LDA gives monoclinic InAl2GaAsSb3 (space group Pm) (remark: doubtful: it includes the strain energy of another functional's geometry) an InAl3AsSb3–InGa3AsSb3 mixing energy (Pm endmembers as reference) of -10.08 meV/atom.